Task: estimate the HSE result for V_O in TaN(001)/a-SiO$_{2}$/TaN(001) with 4.0×10¹⁴ cm⁻² extra O (amorphous SiO$_{2}$ region, 8.0 Å away from the last atomic plane of the electrode at interface 2, bonded to 2×Si, 8.0×10¹³ cm⁻²) (remark: one site in one model; unstable Bader basins).
Answer: Bader charge transfer from defect to electrode, in electrons gained by the electrode 0.01